amorphous In-Ga-Zn-O (In:Ga:Zn = 4:2:3), In atom (bonded to 6 O; 2.77 Å from the defect) (the higher in coupling of 2 such) at interstitial H (charge -1; as a hydroxyl; nearest metals Zn at 2.4 Å, Zn at 2.6 Å, Ga at 2.7 Å, In at 2.8 Å and In at 2.8 Å) by HSE06 on r2SCAN geometries (remark: such values missed their lab check, which had only other elements; a learned potential made the glass; metals trap two of the electrons, and in HSE06 such forms are almost never as stable as charge +1) => quadrupole coupling C_Q of ¹¹⁵In 131 MHz
amorphous InGaZnO4 with a low mass density of 5.53 g cm⁻³, In atom (bonded to 5 O; 2.94 Å from the defect) at interstitial H (charge -1; as H on metal; nearest metals In at 1.7 Å, Ga at 2.9 Å, In at 2.9 Å, Ga at 3.4 Å and Ga at 3.5 Å) by HSE06 on r2SCAN geometries (remark: such values missed their lab check, which had only other elements; a learned potential made the glass; usually not the lowest form at this charge; includes a lasting rearrangement of the glass) => quadrupole coupling C_Q of ¹¹⁵In -203 MHz
amorphous In-Ga oxide (In:Ga = 1:1), In atom (bonded to 6 O at 2.02 to 2.44 Å), defect-free, quenched sample 2 by r²SCAN (remark: such values missed their lab check, which had only other elements; a learned potential made the glass) => quadrupole coupling C_Q of ¹¹⁵In -237 MHz, field-gradient asymmetry η 0.46
amorphous In-Ga-Zn-O (In:Ga:Zn = 3:1:2), In atom (bonded to 6 O; 2.63 Å from the defect) at an O vacancy (charge +2; the missing O was bonded to 3 In and 1 Zn; nearest metals Zn at 1.9 Å, In at 2.3 Å, In at 2.4 Å, In at 2.6 Å and In at 3.4 Å) by LAK on r2SCAN geometries (remark: such values missed their lab check, which had only other elements; a learned potential made the glass; includes a lasting rearrangement of the glass) => quadrupole coupling C_Q of ¹¹⁵In 76 MHz
amorphous In-Ga-Zn oxide (In:Ga:Zn = 1:3:2), In atom (bonded to 6 O; 3.89 Å from the defect) at an O vacancy holding two H (charge +2; as one H on metal and a hydroxyl; the missing O was bonded to 2 In and 1 Ga; nearest metals Ga at 1.9 Å, In at 2.1 Å, In at 2.2 Å, Ga at 3.2 Å and Ga at 3.2 Å) by r²SCAN (remark: such values missed their lab check, which had only other elements; a learned potential made the glass) => quadrupole coupling C_Q of ¹¹⁵In -266 MHz, field-gradient asymmetry η 0.73
amorphous In-Ga-Zn oxide (In:Ga:Zn = 2:1:1), In atom (bonded to 6 O at 2.07 to 2.45 Å), defect-free, quenched sample 6 by HSE06 on r2SCAN geometries (remark: such values missed their lab check, which had only other elements; a learned potential made the glass; the sign means little, as η is near 1) => quadrupole coupling C_Q of ¹¹⁵In 216 MHz
amorphous indium-gallium oxide (2:1 In:Ga), In atom (bonded to 6 O; 3.59 Å from the defect) at an O vacancy (charge 0; the missing O was bonded to 4 In; nearest metals In at 1.9 Å, In at 2.1 Å, In at 2.2 Å, In at 2.6 Å and In at 3.6 Å) by HSE06 on r2SCAN geometries (remark: such values missed their lab check, which had only other elements; a learned potential made the glass; it may ionize in a larger cell) => quadrupole coupling C_Q of ¹¹⁵In -137 MHz
non-crystalline In2O3, In atom (bonded to 6 O; 2.64 Å from the defect) at interstitial H (charge -1; as a hydroxyl; nearest metals In at 2.6 Å, In at 2.7 Å, In at 2.8 Å, In at 2.9 Å and In at 3.0 Å) by HSE06 on r2SCAN geometries (remark: such values missed their lab check, which had only other elements; a learned potential made the glass; metals trap two of the electrons, and in HSE06 such forms are almost never as stable as charge +1; includes a lasting rearrangement of the glass) => quadrupole coupling C_Q of ¹¹⁵In 182 MHz
amorphous In-Zn oxide (In:Zn = 1:2), In atom (neighbours O at 2.04, 2.08, 2.19, 2.19 and 2.24 Å; nearest metal Zn at 3.03 Å; 2.77 Å from the defect) at interstitial H (charge +1; as a hydroxyl; nearest metals Zn at 2.5 Å, In at 2.5 Å, In at 2.7 Å, In at 2.7 Å and In at 2.8 Å) by HSE06 on r2SCAN geometries (remark: such values missed their lab check, which had only other elements; a learned potential made the glass) => quadrupole coupling C_Q of ¹¹⁵In -292 MHz, field-gradient asymmetry η 0.71
amorphous In-Ga-Zn-O (In:Ga:Zn = 2:3:1), In atom (bonded to 6 O at 2.10 to 2.49 Å), sample 1, generated by quenching, no defect introduced by LAK on r2SCAN geometries (remark: such values missed their lab check, which had only other elements; a learned potential made the glass) => quadrupole coupling C_Q of ¹¹⁵In -181 MHz
amorphous In-Ga-Zn-O (In:Ga:Zn = 5:1:3), In atom (bonded to 5 O; 2.98 Å from the defect) at interstitial H (charge +1; as a hydroxyl; nearest metals In at 2.5 Å, In at 2.7 Å, Zn at 2.8 Å, In at 2.9 Å and In at 3.0 Å) by r²SCAN (remark: such values missed their lab check, which had only other elements; a learned potential made the glass) => quadrupole coupling C_Q of ¹¹⁵In -149 MHz, field-gradient asymmetry η 0.23
amorphous indium-gallium oxide (3:1 In:Ga), In atom (bonded to 6 O; to 5 O without the defect; 3.79 Å from the defect) at an O vacancy holding two H (charge 0; as two H on metals; the missing O was bonded to 3 In; nearest metals In at 1.9 Å, In at 2.1 Å, In at 2.1 Å, In at 3.7 Å and In at 3.7 Å) by HSE06 on r2SCAN geometries (remark: such values missed their lab check, which had only other elements; a learned potential made the glass) => quadrupole coupling C_Q of ¹¹⁵In -385 MHz